Simulation summary

Q: What does r2SCAN + T-matrix and Boltzmann transport give for the Fe_{i} defect in wurtzite GaN (RTA at 300 K, q = +2, S = 4/2, n_def = 1×10²⁰ cm⁻³, without phonon–carrier scattering) (remark: this method missed its lab check on dopants that give free carriers; the defect's scattering is probably a little low; leaves out scattering by the defect's spin or reorientation)?
A: The frequency below which phonons contribute 50% of κL is 1.7 THz and the mean free path below which phonons carry 50% of the heat is 1100 nm.

Task: estimate the PBE0-D3(BJ)//ωB97X-D3(BJ) result for gaseous Ru(N(CH3)2)F4.
Answer: energy of the quartet relative to the doublet 14.0 kJ/mol

Q: What does DFT (r2SCAN) give for Mg-Ge co-doped wurtzite AlN with 4.17% Mg and 4.17% Ge on the cation sites (no applied stress, one quasirandom Al44Mg2Ge2N48 supercell, single-domain homogeneous reversal by way of the h-BN-type structure) (remark: not checked against measurements)?
A: The energy barrier to polarisation reversal, ΔEb is 242.7 meV per formula unit, the energy offset of the reversed-polarization state from the starting state, without dopant migration is 1.4 meV per formula unit and the spontaneous polarisation along c, taken as half the switched charge is 134.2 μC cm⁻².

Q: What does HSE06 on r2SCAN geometries give for an In atom (bonded to 5 O; 3.92 Å from the defect) at an O vacancy (charge 0; the missing O was bonded to 1 In and 2 Ga; nearest metals Ga at 1.1 Å, Ga at 1.7 Å, In at 2.6 Å, In at 3.0 Å and Zn at 3.3 Å) in non-crystalline In–Ga–Zn oxide with [In]:[Ga]:[Zn] = 2:1:1 (remark: such values missed their lab check, which had only other elements; a learned potential made the glass)?
A: The ¹¹⁵In quadrupole coupling C_Q (eQV_zz/h) is -82 MHz.